Calculated properties

Compound & Symmetry & System & Method & Remark & Result \\
\hline
HF-mediated Si–N bond cleavage in the SiF₃-NHSiH₃ cluster model of SiN_x in water & - & 6 further explicit waters, etchant at 1 mol/L, associative path & ωB97M-V/SMD//B3LYP-D4 & this method missed its lab check & Gibbs free energy of the third intermediate (adduct) relative to the separated reactants at 25 °C -58.0 kJ mol⁻¹; ΔG(separated reactants → TS4) at 25 °C (H transfer with Si–N bond breaking) -19.6 kJ mol⁻¹; Gibbs free energy change from the separated reactants to the product complex at 25 °C -59.8 kJ mol⁻¹ \\
thermal ALD of W on W(110) from W(C6H6)2, then NH3, then H2 & - & doses: 10 Pa for 2 s then 100 Pa for 10 s then 100 Pa for 10 s, with 5 s purges & a mean-field microkinetic model on r2SCAN+rVV10//rev-vdW-DF2 (worse than guessing on published processes) & this model missed its lab check; the model has no sink for the precursor's carbon, so any that stays limits growth; saturation is unsure, as dense layers rebuild the surface; no growth of W, with solid WC favoured; that may be false, as this functional puts deposition too far uphill & net growth per cycle (GPC) of W at 200 °C 0.00 atoms/nm²; net growth per cycle (GPC) of W at 300 °C 0.00 atoms/nm²; net growth per cycle (GPC) of W at 400 °C 0.00 atoms/nm² \\
reaction OH* → H* + O* on Si-terminated tetragonal WSi₂(112) precovered with 14.5 O per nm² & - & 1.24 nm² cell & RPBE//rev-vdW-DF2 & the surface itself rearranges; the layer rearranges into a higher form than its reference, and a lower one may exist; the layer has a lower arrangement that the search missed; the layer rearranges into a lower form than its reference; may include a further rebuilding of the surface & barrier height from the adsorbed reactant to the transition state 2.25 eV \\
InF₃ (01-12) & - & reaction In(CF3COO)2* + F* + CF3COOH(g) → In(CF3COO)3* + HF(g) at a top In atom (originally bonded to 6 F), 1.17 nm² cell & RPBE//r2SCAN+rVV10 & not checked against measurements; a state may be metastable & ligand-uptake reaction energy 1.50 eV \\
Ar at the Σ13 (510)[001] symmetric tilt grain boundary in bcc Mo & - & one solute atom per 0.76 nm² & RPBE & only its sign in r2SCAN was checked against measurements & Rice-Wang change in cleavage work per impurity atom (negative when embrittling), impurity at its minimum-energy site on either cleaved surface -6.27 eV \\
Ru(dmbd)(CO)₂* → Ru(CO)₂* + dmbd* over Ru(0001), dmbd being 2,3-dimethylbutadiene & - & dmbd: 2,3-dimethylbutadiene & harmonic transition-state theory on r2SCAN+rVV10//rev-vdW-DF2 & the same calculation in rev-vdW-DF2 missed its lab check on barriers; a ligand is bound by another atom than usual; an earlier saddle may be higher; only an estimate, as no saddle converged & log10 of the reverse rate constant in s⁻¹ at 300 °C, per site at unit coverages -0.7 \\
alpha-alumina & - & Al-site Ca paired with O-site N, charge -1, spin 1/2, about C1 symmetry, nucleus: O with 4 Al at 1.85 to 1.99 Å, 2.59 Å from the atom with the most spin & r2SCAN on HSE06 geometries & in a test radical the isotropic part was over 25% off the all-electron value & Fermi contact hyperfine coupling a_iso of ¹⁷O -15.5 MHz; ¹⁷O anisotropic HFCC A_aniso (A∥ = A_iso + 2A_aniso) -7.83 MHz \\
amorphous ternary oxide containing indium and zinc in a mole ratio of 2 to 1 & - & O atom (bonded to 3 In; 3.06 Å from the defect) at an O vacancy holding one H (charge -1; as H on metal; the missing O was bonded to 3 In; nearest metals In at 1.7 Å, In at 1.9 Å, In at 2.2 Å, In at 3.3 Å and In at 3.7 Å) & HSE06 on r2SCAN geometries & such values missed their lab check; a learned potential made the glass; it may ionize in a larger cell; metals trap two of the electrons, and in HSE06 such forms are almost never as stable as charge +1 & ¹⁷O quadrupole coupling C_Q (eQV_zz/h) -4.28 MHz \\
clean rhenium (0001) surface & - & ordered monolayer of the amine C4H11N (R-NH2 → RNH2*, R = butyl), 5.08 molecules per nm², 1 per cell & rev-vdW-DF2 & not checked against measurements & monolayer formation energy per molecule from the uncoated substrate and the vapor (negative values favorable) -1.20 eV; monolayer formation energy per unit area from the uncoated surface and the gas (negative if favourable) -6.1 eV/nm²; work function of the bare surface 5.26 eV \\
SiH₄ on the Si-terminated (111) surface of CoSi₂ precovered with 5.4 Co/nm² & - & 1.12 nm² cell & rev-vdW-DF2 & an adsorbed state may be short-lived; it may split as it lands & minimum adsorbate–surface Si–Co distance 2.34 angstrom; minimum Si-Si bond length between adsorbate and surface 2.89 angstrom; minimum adsorbate–surface H–Co distance 1.54 angstrom; longest Si–H bond in the adsorbed species 1.85 angstrom \\
amorphous InGaZnO₄ quenched at 270 K/ps & - & Zn atom (bonded to 4 O; 2.47 Å from the defect) at two interstitial H from a split H2 (charge 0; as one H on metal and a hydroxyl; the metals nearest to either H are Zn at 1.7 Å, In at 2.1 Å, Zn at 2.5 Å, Zn at 2.5 Å and In at 2.7 Å) & r2SCAN meta-GGA & such values missed their lab check; a learned potential made the glass & ⁶⁷Zn quadrupole coupling C_Q (eQV_zz/h) -20.7 MHz; η (EFG) 0.67 \\
amorphous ternary oxide containing gallium and zinc in a mole ratio of 2 to 1 & - & Ga atom (bonded to 4 O; 2.50 Å from the defect) at an O vacancy (charge +2; the missing O was bonded to 3 Ga; nearest metals Ga at 2.0 Å, Ga at 2.5 Å, Ga at 3.1 Å, Ga at 3.5 Å and Ga at 3.5 Å) & LAK on r2SCAN geometries & such values missed their lab check; a learned potential made the glass & ⁷¹Ga C_Q 16.9 MHz \\
Al₇ScN₈ & Cm, No. 8 & Si at an interstitial site, an ordered alloy & HSE06 hybrid DFT & a lower state may be missing; not converged with the cell's size; the host's gap may be too narrow; this method missed its lab check & acceptor level (0/-) above E_v 3.70 eV; acceptor level (0/-) below E_c 1.64 eV \\
polar orthorhombic (Pca21) ZrO2 with Sn on 6.25% of the cation sites & - & (001) film at +2% biaxial strain, one quasi-random Zr30Sn2O64 cell & DFT-LDA & not checked against measurements & average low-frequency dielectric constant at constant strain 26.6; static dielectric constant normal to the film at fixed strain 28.2; orientationally averaged ε_∞ 5.47; clamped static relative permittivity along a (long axis) 21.7; constant-strain static dielectric constant, b-axis component 29.8; static k value along the polar c axis at fixed strain 28.2 \\
(V_As + F) near the interface of cation-terminated In₀.₅Ga₀.₅As(001) with overlying Al₂O₃ & - & 2.0 Å into the In0.5Ga0.5As from interface 1, the upper cation-terminated (001) face of In0.5Ga0.5As against Al2O3 & HSE06 hybrid DFT & one site in one model; includes a wider rearrangement of the stack; its depth differs with its charge; not checked against measurements & binding energy with respect to atomic F (positive = exothermic binding), q = +1 → +1 3.99 eV \\
F-terminated Si(100)-(2×1), one F per dimer atom & - & etch step (*Si)2(*SiF)GeF + HF(g) → (*Si)2GeF2 + *SiHF (HF breaking the Ge-Si dimer bond; Ge in place of the reacting Si atom), 1.18 nm² cell & transition-state theory on HSE06-D3(BJ)//r2SCAN+rVV10 & r2SCAN+rVV10 missed its lab check on barriers & log10(k/s⁻¹) from the adsorbed state at 25 °C -15.7; log10(k/s⁻¹) from the adsorbed state at 250 °C -3.4; log10(k/s⁻¹) from the adsorbed state at 600 °C 3.2 \\
amorphous In-Ga oxide (In:Ga = 1:5) & - & O atom (bonded to 2 In and 2 Ga at 1.93 to 2.40 Å), defect-free, quenched sample 7 & r2SCAN meta-GGA & such values missed their lab check; a learned potential made the glass; the sign means little, as η is near 1 & ¹⁷O quadrupole coupling C_Q (eQV_zz/h) 2.64 MHz; η (EFG) 1 \\
amorphous In-Zn oxide (In:Zn = 1:2) & - & O atom (neighbours In at 2.09 Å (which has 5 O), In at 2.22 Å (6 O), In at 2.29 Å (6 O), In at 2.31 Å (6 O)), defect-free, quenched sample 6, 1 eV broadening, energy scale calibrated to ZnO's measured peak & r2SCAN with half a core hole & not checked against measurements; a learned potential made the glass & cross section at the 1st of 2 maxima in the O K-edge NEXAFS spectrum 1.26 Mb; oxygen K-edge photoabsorption cross section at peak 2 of 2 1.05 Mb \\
initially clean NiSi(010) (Pnma setting, b the shortest axis) after adsorption of 10.6 S/nm² & - & removal of one surface atom as SiS(g), 1.13 nm² cell & r2SCAN+rVV10 & not checked against measurements; a rebuilt layer, which a real surface needn't reach; an upper bound; the starting surface has a lower form & E_rem, lowest value among the sites found, any ligands sourced from the surface 3.34 eV \\
platinum silicide (PtSi) & Pnma, No. 62 & MnP-type structure, axes b < a < c, in shear on (010) along [001], other stresses relaxed & RPBE & in r2SCAN the structure is unstable, or nearly so, even before it's strained & shear stress based on instantaneous area at a shear strain γ of 17.5% 8.33 GPa; shear stress based on instantaneous area at a shear strain γ of 18.4% 8.20 GPa; shear stress based on instantaneous area at a shear strain γ of 19.2% 7.83 GPa; shear stress based on instantaneous area at a shear strain γ of 21% 6.85 GPa \\
t-phase HfO₂ (P42/nmc) with 6.25 cation % La filled layer by layer into adjacent cation planes stacked along [010] of the polar phase and compensating vacancies at 1.56% of the O positions & - & stress-free, Hf30La2O63 cell & r2SCAN+rVV10 & not checked against measurements; the tetragonal cell is distorted, and is tetragonal only on average & orientationally averaged ε_∞ 4.72 \\
BN & F-43m & interstitial W, neutral & r2SCAN meta-GGA & - & distance between W and its nearest B neighbour 1.91 angstrom; bond-stretching force constant k between W and its nearest B neighbor 28.6 eV/Å²; d(W–B) for the 2nd–3rd nearest B atoms 1.94 angstrom; radial force constant k_r between W and each of the 2nd to 3rd closest neighbouring B atoms 23.2 eV/Å²; separation between tungsten and its 4th closest neighboring boron atom 1.99 angstrom; bond-stretching force constant k between W and its 4th closest B atom 18.1 eV/Å² \\
Ni interstitial in a-GeO₂ & - & mean over cells' lowest sites & PBEsol on r2SCAN geometries & not checked against measurements; a learned potential made the glass & double donor level (2+/+) above E_v 1.49 eV; donor level (+/0) above E_v 2.45 eV \\
SiCl2SiCl3 adsorbed on Si-terminated HfSi(210) (axes b < c < a) & - & - & r2SCAN+rVV10//rev-vdW-DF2 & the same calculation in rev-vdW-DF2 missed its lab check; some starts fell apart, so it may be short-lived & ΔE_form with HCl, SiH₄ and H₂ gases as the energy reference -6.42 eV \\
aluminum nitride (AlN) & P6₃mc, No. 186 & brittle cleavage along a (10-10) sheet of Si solutes occupying Al lattice sites, wurtzite structure, 1.62 Si per nm² or 1 per 4 primitive cells of the plane, neutral cell, cut between atomic planes 1.79 Å apart, with Al and N outermost on both sides & PBEsol on rescaled r2SCAN geometries & not checked against measurements; may depend on the slab's thickness & E_seg per Si atom (bulk → relaxed cleavage surface, negative values weaken cohesion) -2.17 eV; relative change in relaxed W_sep vs. the pure crystal -11.9 %; ideal work of separation to form two relaxed surfaces 4.13 J m⁻² \\
Mo interstitial in a-CaMgSi₂O₆ & - & mean over cells' lowest sites & DD-PBE0 on r2SCAN geometries & not checked against measurements; a learned potential made the glass & transition level (4+/3+) above E_v 2.65 eV; transition level (3+/+) above E_v 5.09 eV; donor level (+/0) above E_v 5.70 eV \\
gas-phase dissociation BMe2(NC4H8)⁺ → BMe(NC4H8)⁺ + CH3 & - & ligand: pyrrolidino & ωB97M-V//ωB97X-D3(BJ) & not checked against measurements & dissociation energy (T = 0 K) 1.67 eV \\
Ir(acac)(CO)₂(a) → Ir(CO)₂(a) + acac(a) on Al-covered Ir(111), 11.2 Al per nm² & - & 1.61 nm² cell, acac: acetylacetonate & optB88-vdW//rev-vdW-DF2 & the same calculation in rev-vdW-DF2 missed its lab check on clean surfaces' barriers; the surface itself rearranges; the layer rearranges into a higher form than its reference, and a lower one may exist; the search may have missed a lower arrangement of the layer; no saddle was found on the path; it binds differently on the clean surface & shift in the gas-referenced energy maximum of the proposed path relative to the clean surface -2.26 eV \\
gallium arsenide (GaAs) & F-43m, No. 216 & Li_i at the Ga-terminated core of the 90° Shockley partial, Burgers vector 1/6⟨112⟩, line along ⟨110⟩, glide plane (111), core structure: glide set, with the double-period reconstruction, one defect per 16.0 Å of line & r2SCAN meta-GGA & - & Li nearest-neighbour distance at the dislocation core (q = +1) 2.63 angstrom; Löwdin atomic charge of Li at the dislocation core (defect charge state +1) 0.77 e; separation between the most favourable binding site and the centre of the dislocation core in charge state +1 1.6 angstrom; ΔV/V (Voronoi) of its most favorable site in the clean core (q = +1) 2.9 % \\
inward diffusion of C at the Al-terminated Al3Ti(110) surface & - & 1.4 C atoms/nm², from its most stable site up to 2.15 Å deep to that 2.15 to 5 Å deep & r2SCAN+rVV10 + harmonic transition-state theory on rescaled rev-vdW-DF2 geometries and vibrations & not checked against measurements; a whole plane shifted sideways, so it may depend on the slab's size & log10 k (k in s⁻¹) at 200 °C -10.9; log10 k (k in s⁻¹) at 300 °C -6.7; log10 k (k in s⁻¹) at 400 °C -3.7 \\
H₃PO₄-mediated hydrolytic cleavage of the Si–Si bond of the silicon model cluster SiHF₂-SiH₃ in water & - & 3 further explicit waters, etchant at 1 mol/L, associative path & B3LYP-D4/C-PCM & this method missed its lab check & Gibbs free energy rise ΔG (25 °C, between the two barrier-defining points of ωB97M-V) 113.7 kJ mol⁻¹ \\
α-cristobalite SiO₂(101) surface with 4.9 single silanol groups per nm² & - & band of the symmetric Si-C stretch of CH3 bonded to Si (mixed with the symmetric Si-O stretch of O bonded to two Si; one mode per cell) at the reacting site before the step O-SiMe3* + SiH2(NEt2)2 → O-SiH2(NEt2)* + SiMe3(NEt2) (earlier: SiMe3(NMe2) binds at O-H and loses NMe2 as HNMe2), 1.6 nm² cell & rev-vdW-DF2 & - & average length of the stretching bonds 1.871 angstrom \\